Computed values

- V4CrRu (space group Cmmm): DFT-r2SCAN volume 12.8 Å³ per atom